crystal; system; functional; remark; energetically favoured defect charge q throughout the energy gap of 4H-SiC [e]
silicon dangling bond (three carbon neighbors) with added fluorine near the interface between SiO2 and the (1-100) face of 4H-SiC; Δz = 0.4 Å into 4H-SiC from interface 2; r2SCAN; "one site in one model; shallow levels aren't counted; a lower structure may be missing"; 0.00